First-principles data

orthorhombic GaScB2N4 (space group #38) / LAK / theoretical minimum direct band gap 2.672 eV